Simulation summary

Q: What does r2SCAN meta-GGA give for the TiV4Si3 (101) surface (I4/mcm, No. 140) (film thickness 10.6 Å) (remark: doubtful: it includes the strain energy of another functional's geometry)?
A: The specific surface energy is 2.17 J/m².

Task: estimate the PET-MAD-S 1.6 (machine-learned potential) result for the SrSnSe2 (11-20) surface (R-3m, No. 166) (film thickness 6.6 Å).
Answer: specific surface energy 0.70 J/m²